[GGA-PBEsol] RbNbO3 in R3m, on the lattice of KNbO3: lowest optical phonon at the zone centre (negative if imaginary) = 165.7 cm⁻¹, mean electronic relative permittivity = 5.808, long-wavelength refractive index (mean over directions) = 2.410, birefringence (extraordinary less ordinary index) = -0.083